Computed values

Li3Au8 (C2/m, monoclinic), at the lattice parameters of Pd3Au8 by PBEsol → calculated bandgap energy 0.00 eV
MgC2 (I4/mmm, tetragonal) by r2SCAN → atomic volume 12.1 Å3/atom
TiCo4Pt3 (I4/mmm, tetragonal), under 9 GPa by GAM (remark: doubtful) → atomic volume 12.9 Å3/atom
Nb4CoPtAl6 (P-3m1, trigonal), under biaxial strain of -2.4% in the (0001) plane by r2SCAN → unit-cell edge length a 5.032 Å, c-axis length 8.011 Å, density 7.444 g/cm3, average nearest-neighbor distance ⟨dNN⟩ 2.584 Å, minimum first-shell coordination distance d_min of Al 2.424 Å, longest Al bond length in the first coordination shell 3.002 Å
Hf2ZrSnS8 (P1, triclinic), P1 atomic arrangement by r2SCAN+D3(BJ) → hole effective mass (harmonic mean over directions) 0.819 m_0, relative energy vs. C2/m ordering 1.172 meV atom⁻¹
Pd8SbP2 (C2/m), -1.5% biaxial strain in the (100) plane by PBEsol → atomic volume 14.8 Å3/atom
NbGe2 (I4/mmm) by MACE-MPA-0 (machine-learned potential) → atomic volume 16.7 Å3/atom
BaAg2Sn3 (P6/mmm, hexagonal) by HSE06 (remark: doubtful: the k-mesh, or the interpolation on it, may be too coarse) → density of states N(E) averaged over approximately EF ± 0.2 eV 0.301 states/eV per atom
Ta2CoB2 (Immm, orthorhombic), at the lattice parameters of Mo2CoB2 by mBEEF → density of states N(E) averaged over approximately EF ± 0.2 eV 0.509 states/eV per atom
Ba2Zn2Pb (C2/c) by r2SCAN → heat of formation -0.38 eV/atom
Ge4SiC (P3m1, trigonal), under 15 GPa by GAM → density of states N(E) averaged over approximately EF ± 0.2 eV 0.143 states/eV per atom
SrCa3Po4 (Pm-3m, cubic), under biaxial strain of +1.5% in the (110) plane by mTASK → me* 0.38 m_0